First-principles data

Q: What does PBEsol on HSE06 geometries give for a palladium-on-hafnium substitution (Pd<sub>Hf</sub>) in monoclinic hafnium oxide (space group P2<sub>1</sub>/c) (charge -3, spin 1/2, about C1 symmetry, nucleus: Hf with 7 O at 1.95 to 2.29 Å, 3.67 Å from the atom with the most spin) (remark: hardly checked against measurements for such a metal; the isotropic part lacks core polarization)?
A: The isotropic ¹⁷⁷Hf hyperfine coupling a is 7.15 MHz and the axial ¹⁷⁷Hf hyperfine coupling b (A∥ = a + 2b) is -0.57 MHz.